Computed values

PtLa2S (R-3m) (in the La2PtSe lattice) was studied in r2SCAN+SOC, where its calculated energy band gap equals 0.0 eV.

Within PBEsol, InPd3 (Immm) is found to have a calculated energy band gap of 0.0 eV.

barium monoaluminate (BaAl2O4) (P6322) (-1.5% strain applied along the [1-100] axis) was studied in BLYP, where its calculated energy band gap equals 4.3 eV. Experiment gives unstrained BaAl2O4 (P63) a band gap of 5.8 eV (approximate).

Within HSE06, PtScLiSi (F-43m) (biaxially strained by +2% in the (001) plane) is found to have a calculated energy band gap of 1.5 eV.

Ni2Mo3 (C2/m) was studied in HSE06, where its calculated energy band gap equals 0.0 eV.

CuZr2As4 (P-4m2) (biaxially strained by -1.5% in the (001) plane) was studied in HISS, where its calculated energy band gap equals 0.0 eV.

Within HSE06, ZrMg2O4 (C2/m) is found to have a calculated energy band gap of 5.6 eV.

Within LDA, CdCaBaP2 (Cmc21) is found to have a calculated energy band gap of 0.8 eV.

Be2CdHgTe4 (I-4) was studied in HSE06, where its calculated energy band gap equals 2.0 eV.

PtMo2W (Ama2) was studied in optB88-vdW, where its calculated energy band gap equals 0.0 eV.

Within r2SCAN, CuBa2TeO6 (I4/mmm) is found to have a calculated energy band gap of 0.5 eV.

calcium monoaluminate (CaAl2O4) (P21/m) (+1.2% strain applied along the [100] axis) was studied in B1WC, where its calculated energy band gap equals 6.6 eV.

Within HSE06, strontium nitride hydride (Sr2NH) (P-3m1) (in the Ba2NH lattice) is found to have a calculated energy band gap of 2.4 eV.

Rh2CuZn3 (Cmmm) (on the lattice of Rh2AgZn3) was studied in r2SCAN, where its calculated energy band gap equals 0.0 eV.

RhLiS2 (P-3m1) was studied in r2SCANh, where its calculated energy band gap equals 1.8 eV.

Within HSE06, caesium niobate (CsNbO3) (P4mm) is found to have a calculated energy band gap of 3.1 eV.

Within HSE06, K2CsAs (Fm-3m) is found to have a calculated energy band gap of 1.5 eV.

Cd4S3Te (Cm) (-0.5% uniaxial strain along [100]) was studied in HSE06, where its calculated energy band gap equals 1.3 eV.

Within HSE06, RbCs3Br8 (Cm) is found to have a calculated energy band gap of 3.1 eV.

BiLiOSe (P4/nmm) (biaxially strained by -1.5% in the (001) plane) was studied in M06, where its calculated energy band gap equals 3.1 eV.

Within vdW-DF, Ge5C (P3m1) is found to have a calculated energy band gap of 0.0 eV.

Within WC, AuLa2LiO2Te2 (P-4m2) is found to have a calculated energy band gap of 1.2 eV.

Within HSE06, B2 MnNi (Pm-3m) (+1.5% strain applied along the [111] axis) is found to have a calculated energy band gap of 0.0 eV. Measurements on unstrained MnNi (L1_0, P4/mmm) find a band gap of 0 eV (a metal, no gap).

rock-salt CsF (Fm-3m) (+0.8% uniaxial strain along [001]) was studied in GW (G0W0@PBE), where its calculated energy band gap equals 8.2 eV. When unstrained CsF (NaCl structure, Fm-3m) is measured, the band gap is 9.8 eV.